Compound & System & Functional & Vacuum work function [eV] \\
\hline
TaS2 & sheet & PBE+D3(BJ) & 5.92 \\